Simulation summary

r2SCAN predicts that an In atom (bonded to 6 O; 3.88 Å from the defect) at an O vacancy holding one H (charge +1; as H on metal; the missing O was bonded to 1 In and 3 Zn; nearest metals Zn at 2.0 Å, Zn at 2.1 Å, Zn at 2.4 Å, In at 2.5 Å and In at 3.0 Å) in a-In–Ga–Zn–O with cation ratio In:Ga:Zn = 3:1:1 (remark: such values missed their lab check, which had only other elements; a learned potential made the glass; the sign means little, as η is near 1) has a ¹¹⁵In NQCC (C_Q) of -180 MHz and an asymmetry η_Q of the quadrupole coupling tensor of 0.94.

r2SCAN gives an In atom (bonded to 5 O; 3.87 Å from the defect) at an O vacancy holding one H (charge -1; as H on metal; the missing O was bonded to 3 In and 1 Zn; nearest metals In at 1.8 Å, In at 2.0 Å, Zn at 2.1 Å, In at 3.2 Å and In at 3.4 Å) in amorphous In-Zn oxide (In:Zn = 2:1) (remark: such values missed their lab check, which had only other elements; a learned potential made the glass; it may ionize in a larger cell; metals trap two of the electrons, and in HSE06 such forms are almost never as stable as charge +1; includes a lasting rearrangement of the glass) a ¹¹⁵In NQCC (C_Q) of 234 MHz and an asymmetry η_Q of the quadrupole coupling tensor of 0.54.